Computed values

Crystal	Symmetry	Functional	Remark	ΔE_f [eV per atom]
orthorhombic V3GeS8	Immm	r2SCAN+D3(BJ)	-	-0.8
hexagonal Hf4AuGeN2	P-6m2	MACE-MPA-0 (machine-learned potential)	-	-1.1
monoclinic LiK2Rb2F5	C2/m	AM05	doubtful: it includes the strain energy of another functional's geometry	-2.6
monoclinic As4Se5	P21/m	HSE06+D3(BJ)	-	-0.1
BPO4	F-43m	MACE-MPA-0 (machine-learned potential)	-	-2.4
rhombohedral In2SiS	R-3m	DFT (PBEsol)	-	-0.1
monoclinic CaIn4Sb2	C2/m	PET-MAD-S 1.6 (machine-learned potential)	-	-0.2
tetragonal ScHfAg4	P4/mmm	PET-MAD-S 1.6 (machine-learned potential)	-	-0.1
orthorhombic TaNb2Mn	Immm	DFT (PBEsol)	-	-0.1
cubic ScAgPb	F-43m	PET-MAD-S 1.6 (machine-learned potential)	-	-0.3
Sc2SiGeS6	R3	r2SCAN+D3(BJ)	-	-1.4
orthorhombic RbLi5H4At2	C222	hybrid DFT (HSE06)	-	-0.6
trigonal Fe9AlZn2	P-3m1	hybrid DFT (HSE06)	-	0.0
trigonal Ge3Sn	P-3m1	PET-OMat-S (machine-learned potential)	-	0.0
2H-AgGaO2	P63/mmc	DFT (r2SCAN)	-	-1.5
orthorhombic Zr2NiAl	Pmm2	PET-OMat-S (machine-learned potential)	-	-0.3
cubic ZrNi4Sn	F-43m	RPA@r2SCAN	-	-0.4
tetragonal TaZn2Si	P4/mmm	r2SCAN+D3(BJ)-ATM	-	-0.1
orthorhombic In2Al2NP3	Amm2	PET-OMAD-S (machine-learned potential)	-	-0.3
monoclinic La2AgZn3	Cm	SevenNet-l3i5 (machine-learned potential)	-	-0.4
NaKTe	F-43m	SevenNet-0 (machine-learned potential)	-	-1.0
tetragonal LiSrN	P42/mmc	DFT (LDA)	-	-1.0
tetragonal Na3O4F	I4/mmm	hybrid DFT (HSE06)	-	-1.0
hexagonal PtAuAg2	P-6m2	hybrid DFT (HSE06)	doubtful: it includes the strain energy of another functional's geometry	0.0
PtIrAl2	I-4m2	RPA@r2SCAN	-	-0.8
tetragonal CaAu2In	P4/mmm	GAM	-	-0.4
trigonal In2GaSb2As	P3m1	TM	doubtful: it includes the strain energy of another functional's geometry	-0.1
tetragonal Sc6ZnGeN8	P-42m	DFT (PBEsol)	-	-1.3
orthorhombic CsKNa2C4	Pmm2	PET-OMat-S (machine-learned potential)	-	0.2
wolframite-type InVO4	P2/c	hybrid DFT (HSE06)	-	-2.1
cubic NiInGe	F-43m	hybrid DFT (HSE06)	doubtful: it includes the strain energy of another functional's geometry	-0.2
tetragonal Mg2In	I4/mmm	DFT (PBEsol)	-	-0.1